Simulation summary

Task: estimate the r²SCAN+rVV10 result for the (101̄) surface plane of BiMo₂O₇(O₃) (space group P2₁/m).
Answer: surface energy σ 0.3 J m-2

Task: estimate the r2SCAN result for the (102) surface plane of MnGaAl (space group Amm2).
Answer: surface energy σ 1.4 J m-2

Task: estimate the r2SCAN result for the (201̄) surface plane of FeCo₄Ga (space group C2/m).
Answer: surface energy σ 2.2 J m-2

Q: What does r2SCAN give for the (102) surface plane of CuRh₂O₄ (space group I4₁/amd)?
A: The surface energy σ is 1.5 J m-2.

Q: What does r²SCAN+rVV10 give for the (11-22) surface of PbTe (space group P63/mmc)?
A: The surface energy σ is 0.4 J m-2.

Task: estimate the r²SCAN+rVV10 result for the (112) surface plane of AgIn₂AsSe₂ (space group Cm).
Answer: surface energy σ 0.5 J m-2

Q: What does r2SCAN give for the (111) surface plane of HfNb₂Mo (space group F4̄3m)?
A: The surface energy σ is 2.4 J m-2.

Task: estimate the r²SCAN+rVV10 result for the (201) surface plane of Tl₃PmS₃ (space group P2₁/m).
Answer: surface energy σ 0.2 J m-2

Task: estimate the r2SCAN result for the (110) surface plane of MnCu₄Sn (space group F4̄3m).
Answer: surface energy σ 1.4 J m-2

Q: What does r2SCAN give for the (133) surface plane of Ti₁₀Ga₃Sb₃ (space group Fmm2)?
A: The surface energy σ is 1.7 J m-2.

Q: What does r2SCAN give for the (010) surface plane of Zr₃Fe₄Sn₄ (space group Pnma)?
A: The surface energy σ is 1.5 J m-2.

Task: estimate the r2SCAN result for the (112̄3) surface plane of ThB₂C (space group R3̄m).
Answer: surface energy σ 1.8 J m-2